* Cu2La2O5 (Pbam): r²SCAN+U magnetization M 0.00 μ_B/atom
* C49 titanium disilicide (Cmcm): r2SCAN crystal density 4.07 g/cc, formation energy with respect to competing phases -14 meV atom⁻¹, E_coh 5.21 eV per atom, DOS(EF) 0.24 per eV per atom [experiment: density 3.9 g/cm³ (C49)]